Simulation summary

TiFe2Co2Au [Imm2, no. 44], (001) in-plane biaxial strain of +2%
functional: DFT (r2SCAN)
remark: doubtful
longest Fe–neighbour distance in the first coordination sphere: 2.491 angstrom
ε_⊥ (normal to the (001) plane): -1.822 %

Fe9Ge [C2/m], at 10 GPa
functional: DFT (r2SCAN)
longest Fe–neighbour distance in the first coordination sphere: 2.918 angstrom
ΔV/V_0: -4.922 %